1. amorphous HfO2 with 6.7 OH per nm², reaction SiMe2(NMe2)2 → SiMe2(NMe2)* + NMe2* (SiMe2(NMe2)2 = bis(dimethylamino)dimethylsilane), 1.19 nm² cell, gas at 10 Pa: transition-state theory on HSE06-D3(BJ)//r2SCAN+rVV10 (remark: r2SCAN+rVV10 missed its lab check on sticking probabilities; one patch of a glass that a learned potential made; with estimated vibrations) log10 of the forward rate constant from the adsorbed state (s⁻¹) at 250 °C -2.6